Simulation summary

[MACE-MPA-0+D3(BJ) (machine-learned potential)] SrScPO (Pmc21): bulk modulus B0 = 65 GPa